Computed values

compound, case, functional, remark, Arrhenius activation energy of molecular desorption (250 °C) [eV], log10 of the rate constant of molecular desorption in s⁻¹ (150 °C), log10 of the rate constant of molecular desorption in s⁻¹ (250 °C), log10 of the rate constant of molecular desorption in s⁻¹ (350 °C), log10 of the rate constant of molecular desorption in s⁻¹ (450 °C)
"methylated amorphous SiO2 (a model of SiOCH), with 2.8 Si-CH3 and 1.4 OH per nm²", "butanoic acid adsorbed, 1.45 nm² cell", transition-state theory on rev-vdW-DF2//r2SCAN+rVV10, not checked against measurements; one patch of a glass that a learned potential made; the slab may have a lower form, 0.81, 8.3, 10.1, 11.4, 12.3
β-phase Si₃N₄(0001) covered by 6.0 OH and 6.0 NH per nm², "bis(dimethylamino)dimethylsilane adsorbed, supercell area of 1.50 nm²", transition-state theory on optB88-vdW//r2SCAN+rVV10, not checked against measurements; the slab has a lower form, 1.06, 5.5, 8.0, 9.6, 10.8